DFT results

tetragonal Pb2VO4 (space group I4/mmm) by MACE-MPA-0 (machine-learned potential) (remark: without LO-TO splitting) → highest-frequency Γ mode without LO–TO splitting 454 cm⁻¹
cubic PuSe (space group Pm-3m) by DFT (PBEsol) (remark: without LO-TO splitting) → highest-frequency Γ mode without LO–TO splitting 122 cm⁻¹
MoAg2Co (space group Cmcm) by MACE-MPA-0 (machine-learned potential) (remark: without LO-TO splitting) → highest-frequency Γ mode without LO–TO splitting 221 cm⁻¹
rhombohedral Mg2LaTaO6 (space group R-3) by SevenNet-l3i5 (machine-learned potential) (remark: without LO-TO splitting) → highest-frequency Γ mode without LO–TO splitting 736 cm⁻¹
orthorhombic C6H2Br2N2O (space group P212121), 4 GPa by PET-OMat-S+D3(BJ) (machine-learned potential) (remark: without LO-TO splitting) → highest-frequency Γ mode without LO–TO splitting 3194 cm⁻¹
tetragonal Hf5Al3 (space group I4/mcm) by PET-OMat-S (machine-learned potential) (remark: without LO-TO splitting) → highest-frequency Γ mode without LO–TO splitting 371 cm⁻¹
orthorhombic W5Ni (space group Cmmm) by EAM (force field) (remark: without LO-TO splitting) → highest-frequency Γ mode without LO–TO splitting 230 cm⁻¹
tetragonal LaMgBi2 (space group I4/mmm) by SevenNet-0 (machine-learned potential) (remark: without LO-TO splitting) → highest-frequency Γ mode without LO–TO splitting 181 cm⁻¹
CdZn4Se4Te (space group R3m) by PET-OMat-S (machine-learned potential) (remark: without LO-TO splitting) → highest-frequency Γ mode without LO–TO splitting 220 cm⁻¹
rhombohedral TaSi7C3Ge5 (space group R3m) by PET-MAD-S 1.6 (machine-learned potential) (remark: without LO-TO splitting) → highest-frequency Γ mode without LO–TO splitting 760 cm⁻¹
tetragonal CdSn2S3 (space group I4/mmm) by MACE-MPA-0 (machine-learned potential) (remark: without LO-TO splitting) → highest-frequency Γ mode without LO–TO splitting 247 cm⁻¹
AsCl3 (space group R-3), at 4 GPa by DFT-LDA (remark: doubtful: it relaxed to a cell whose proportions differ from the given one's by over 8%; without LO-TO splitting) → highest-frequency Γ mode without LO–TO splitting 321 cm⁻¹
monoclinic CuSeF (space group C2/m) by rVV10 (remark: without LO-TO splitting) → highest-frequency Γ mode without LO–TO splitting 410 cm⁻¹
hexagonal BaSn5 (space group P6/mmm) by rev-vdW-DF2 (remark: without LO-TO splitting) → highest-frequency Γ mode without LO–TO splitting 119 cm⁻¹
tetragonal Au5Pd2Zn (space group I4/mmm) by MACE-MPA-0 (machine-learned potential) (remark: without LO-TO splitting) → highest-frequency Γ mode without LO–TO splitting 159 cm⁻¹
HfAuSiAs (space group P4/nmm) by MACE-MPA-0 (machine-learned potential) (remark: without LO-TO splitting) → highest-frequency Γ mode without LO–TO splitting 272 cm⁻¹